We ran RPBE on Si diffusion along the coincidence interface of Cu(111) with bcc Ta(110) (near-coincidence match 14:10, rotated through 10.2°, Ta layer strained in plane by 3.1% and -2.7%) (remark: the same calculation in r2SCAN missed its lab check; an idealized interface) and found that its migration barrier of the Si interstitial or interstitialcy (along [-101]) is 0.97 eV and its migration barrier of the Si interstitial or interstitialcy (along [1-21]) is 0.97 eV.